Computed values

Crystal  Symmetry  Theory  Remark  ΔH_f [eV per atom]
BeCdZn₂Te₄ (beryllium cadmium zinc telluride)  #8  mBEEF  doubtful: it includes the strain energy of another functional's geometry  -0.5
In₂GaAl₃P₆ (indium gallium aluminum phosphide)  #157  GGA-PBEsol  -  -0.4